First-principles data

m-Nb$_{12}$O$_{29}$ by HSE06 => calculated E$_{gap}$ 0.00 eV
RbAcSiSe4 in P21/m by r²SCAN+rVV10 => calculated E$_{gap}$ 2.69 eV
V$_{4}$O$_{7}$F$_{5}$ in P1 by HSE06 => calculated E$_{gap}$ 2.82 eV
ordered Hf$_{1.5}$Ti$_{0.5}$N in Amm2 by r²SCAN => calculated E$_{gap}$ 0.00 eV
CsPaSe3 in Pm-3m by HSE06 => calculated E$_{gap}$ 1.58 eV
ScInSn in P21/c by HSE06 => calculated E$_{gap}$ 0.00 eV
Li$_{2}$AgZnF$_{8}$ in Cmmm by r²SCAN => calculated E$_{gap}$ 0.00 eV
RbMgAlS$_{3}$ in Cmcm by HSE06 => calculated E$_{gap}$ 4.07 eV